Simulation summary

According to PBEsol, the iron niobium fluoride FeNbF6 (Fm-3m) (antiferromagnetic order between adjacent (311) planes) has a D(E) averaged from about 0.4 eV below to about 0.4 eV above EF of 0.744 states/eV per atom, a highest spin magnetic moment among all atomic sites of 3.419 μ_B and a total energy with respect to the ferromagnetically initialised solution of 115.8 meV per Fe atom. According to PET-OMat-S (machine-learned potential), intermetallic CoAu2CuBi2 (C2/m) has a modulus of rigidity (Hill average) of 23.62 GPa, a VRH Young's modulus of 64.54 GPa, a highest Γ-point phonon frequency of the simulation cell of 192.9 cm^-1, a Poisson's ratio (Voigt–Reuss–Hill average) of 0.366, an isotropic aggregate VP of 2.963 km/s and a polycrystalline shear wave velocity of 1.361 km/s. According to PBEsol, the plutonium iodide PuI3 (P6_3/m) has a highest spin magnetic moment among all atomic sites of 5.142 μ_B. According to PET-MAD-S 1.6 (machine-learned potential), intermetallic Ta2AuAl (I4/mmm) has a wavenumber of the lowest-lying optical phonon at the Brillouin zone centre (negative if imaginary) of 88.77 cm^-1.